* Ru substituting for Al at the NiAl(110)/Si-terminated 3C-SiC(111) coincidence interface, most energetically favourable site, 1 impurity atom per 1.16 nm², cell matching 10:14, misorientation 10.9°, strain on SiC 1.4%/-0.6%: r2SCAN (remark: an idealized interface, with no sites tried inside the SiC) Voronoi cell volume of the Ru solute 13.7 Å3